Simulation summary

Task: estimate the detailed balance with unit sticking on RPBE//rev-vdW-DF2 result for PhEt adsorbed on Ru(10-15) (PhEt: ethylbenzene) (remark: the same calculation in rev-vdW-DF2 missed its lab check on binding energies).
Answer: log10 of the desorption rate constant in s⁻¹ (200 °C) 10.3, log10 of the desorption rate constant in s⁻¹ (300 °C) 11.7 and log10 of the desorption rate constant in s⁻¹ (400 °C) 12.6

Q: What does r²SCAN+rVV10 give for NF3 adsorbed on hydroxylated hexagonal La2O3(0001), with 10.0 OH per nm² (coverage 0.83 per nm², intact) (remark: not checked against measurements; one of several forms of this termination; the surface is metastable, as it has a lower form; at best metastable, as a reacted form is lower in r2SCAN+rVV10)?
A: The adsorption energy (negative if bound) is -0.34 eV.

Q: What does r²SCAN+rVV10 give for the reaction [C2H3O2]* + MoCl5 → Cl* + [C2H3O2]MoCl4 at a full inhibitor layer of acetic acid (bound by AcOH + NH2* → C2H3O2* + NH3; 4.3 per nm²) on amorphous Si3N4 with 4.3 NH2 and 4.3 NH per nm² (1.16 nm² cell) (remark: not checked against measurements; its edge-sharing tetrahedra may be unusually reactive; one patch of a glass that a learned potential made; the slab has a lower form)?
A: The reaction energy (from the separated reactants to the adsorbed products) is -0.37 eV and the reaction energy (from the separated reactants to the separated products) is -0.04 eV.

Task: estimate the r²SCAN+rVV10//rev-vdW-DF2 result for the reaction IrF* → Ir* + F* on Ir(211) precovered with 11.0 O per nm² (1.09 nm² cell) (remark: this method puts whole depositions too far uphill; the layer rearranges into a higher form than its reference, and a lower one may exist; an adsorbed state may be short-lived; the search may have missed a lower arrangement of the layer).
Answer: reaction energy (each species adsorbed separately) 0.15 eV

Q: What does PBEsol + Boltzmann transport with a constant relaxation time give for B2 ZrRu (Pm-3m) (at the r2SCAN equilibrium geometry) (remark: the same calculation in r2SCAN missed its lab check on Hall coefficients for a constant mean free path)?
A: The ordinary weak-field Hall coefficient at 295 K (negative if electron-like) is 2.80 ×10⁻¹⁰ m³/C.

Q: What does RPBE//rev-vdW-DF2 give for CHNH2* dissociation to CHNH* + H* on Ni-terminated δ-Ni2Si(100) (cell axes ordered b < a < c)?
A: The activation barrier from the adsorbed reactant is 0.84 eV.

Q: What does r²SCAN ΔSCF on HSE06 geometries give for an O atom (bonded to 2 Si at 1.59 Å with an angle of 166°; 6.0 Å into the amorphous SiO2 from the interface) in a stack of relaxed Si0.5Ge0.5(001) capped with SiO2 (remark: atoms' shifts narrowly missed their lab check; one small model of the interface; the alloy is an ordered stand-in)?
A: The core-level O 1s binding-energy shift (relative to the mean line inside the amorphous SiO2) is -0.03 eV.

Task: estimate the r²SCAN+rVV10 result for the reaction HCl(g) → Cl(surface) + 1/2 H2(g) on silicon (100) surface, initially bare with p(2×2) buckled dimers, with 1.7 × 10¹⁴ Cl atoms/cm² adsorbed (1.18 nm² slab cell) (remark: this method missed its lab check on metals).
Answer: mean reaction energy (from zero up to this coverage) -1.87 eV